Computed values

Compound  System  Theory  Remark  Adsorption energy (negative if bound) [eV]
HfCl4 on bare low-quartz SiO2(0001) with siloxane bridges  associative (non-dissociative) adsorption at 0.70 nm⁻²  RPA+rSE@PBEsol//r²SCAN+rVV10  not checked against measurements  -0.37